| crystal | symmetry | functional | mixing energy relative to Cu2HgSiS4 and Cu2HgSiTe4 in the Pmn21 structure [meV/atom] |
|---|---|---|---|
| triclinic Cu4Hg2Si2Te7S | P1 | PBEsol | 13.26 |
| triclinic Cu4Hg2Si2Te5S3 | P1 | HSE06 | 35.60 |